PBE+U gives Sr4VMn2O10 in I4/mmm a length of lattice vector a of 3.912 Å and a c-axis lattice parameter of 27.88 Å.

DFT (PBEsol) predicts that Li4CoCuIn2 in R3m (+1.5% biaxial strain in the (11-20) plane) has an out-of-plane strain normal to (11-20) of -0.932 %.

optB86b-vdW+U gives Ba2MnCdO4 in P4/mmm (+2.4% biaxial strain in the (001) plane) a calculated band-gap energy of 0.00 eV.

HSE06 hybrid DFT gives ordered Zr0.5Ti0.5SSe in P3m1 (biaxial ε∥ = -4.5%, (0001) plane) a calculated band-gap energy of 0.00 eV.

r2SCAN meta-GGA gives Ti4Al2CN in P-3m1 an electronic density of states near the Fermi level (within about 0.2 eV) of 0.443 states/eV per atom.

AM05 predicts that PbSiGe2 in P-4m2 (remark: doubtful) has an electronic density of states near the Fermi level (within about 0.2 eV) of 0.096 states/eV per atom.

r²SCAN+rVV10 gives TlIn in Fd-3m (remark: doubtful: it includes the strain energy of another functional's geometry) an energy relative to the R-3m ordering of -0.023 meV per atom.

PBE+D3(BJ) gives LuNbSe6 in Pm an electronic density of states near the Fermi level (within about 0.2 eV) of 0.252 states/eV per atom.